Calculated properties

interstitial B at the (112)[1-10] symmetric tilt grain boundary in C11b MoSi2, solute coverage 1.22 atoms/nm²
functional: GGA-PBEsol
remark: not checked against measurements
segregation energy relative to the equivalent site in bulk MoSi2 (negative if bound), most stable site: -1.81 eV